DFT results

atomic H adsorbed on Rh(111) precovered with 1.3 (Cp) per nm², 1.57 nm² cell by r²SCAN+rVV10//rev-vdW-DF2 (remark: the same calculation in rev-vdW-DF2 missed its lab check on clean surfaces; the slab's lower magnetic state isn't used; the clean surface's cell may differ in width) => change in adsorption energy from the clean surface (positive if weaker) 0.00 eV
SiH$_{3}$SiH$_{2}$* on Ru(0001) at an acac precoverage of 2.5 nm⁻², 1.59 nm² cell, acac: acetylacetonate by optB88-vdW//rev-vdW-DF2 (remark: the same calculation in rev-vdW-DF2 missed its lab check on clean surfaces; an adsorbate has partly split; an adsorbed state may be short-lived; the clean surface's cell may differ in width) => change in adsorption energy from the clean surface (positive if weaker) 0.77 eV
adsorbed Al(CH$_{3}$)$_{3}$ on Mo(110) with preadsorbed F at 7.1 atoms/nm², A = 1.12 nm² by RPBE//rev-vdW-DF2 (remark: the same calculation in rev-vdW-DF2 missed its lab check on clean surfaces; the layer rearranges into a higher form than its reference, and a lower one may exist; an adsorbed state may be short-lived) => change in adsorption energy from the clean surface (positive if weaker) 0.78 eV
Ni(Me-amd) adsorbed on Al/Ni-terminated NiAl(110) precovered with 4.9 CN per nm², 1.64 nm² cell, Me-amd: N,N'-dimethylacetamidinate by rev-vdW-DF2 (remark: this method missed its lab check on clean surfaces; the clean surface's cell may differ in width; it binds differently on the clean surface) => change in adsorption energy from the clean surface (positive if weaker) -0.72 eV
atomic Cl adsorbed on Co/Si-terminated CoSi(100) precovered with 16.6 Si per nm², 1.56 nm² cell by rev-vdW-DF2 (remark: this method missed its lab check on clean surfaces; the surface itself rearranges; the layer rearranges into a lower form than its reference; the clean surface's cell may differ in width) => change in adsorption energy from the clean surface (positive if weaker) -0.92 eV
SiH$_{3}$Cl on Si-terminated tetragonal MoSi$_{2}$(112) with 12.1 preadsorbed O atoms per nm², A = 1.24 nm² by r²SCAN+rVV10//rev-vdW-DF2 (remark: the same calculation in rev-vdW-DF2 missed its lab check on clean surfaces; the surface itself rearranges; the layer has a lower arrangement that the search missed; may include a further rebuilding of the surface; it binds differently on the clean surface) => change in adsorption energy from the clean surface (positive if weaker) -0.23 eV
Si$_{3}$H$_{8}$/C54-TiSi$_{2}$(111) (Si termination, Br precoverage 8.8 nm⁻²), A = 1.36 nm² by r²SCAN+rVV10//rev-vdW-DF2 (remark: the same calculation in rev-vdW-DF2 missed its lab check on clean surfaces; the surface itself rearranges; the layer rearranges into a lower form than its reference; it may split as it lands; an adsorbed state may be short-lived; the search may have missed a lower arrangement of the layer; may include a further rebuilding of the surface; the layer is metastable; it binds differently on the clean surface) => change in adsorption energy from the clean surface (positive if weaker) 0.50 eV
Ir(MeCp)(cod) adsorbed on Ir(111) precovered with 1.2 (MeCp) per nm², 1.61 nm² cell, cod: 1,5-cyclooctadiene by optB88-vdW//rev-vdW-DF2 (remark: the same calculation in rev-vdW-DF2 missed its lab check on clean surfaces; it binds differently on the clean surface) => change in adsorption energy from the clean surface (positive if weaker) -0.03 eV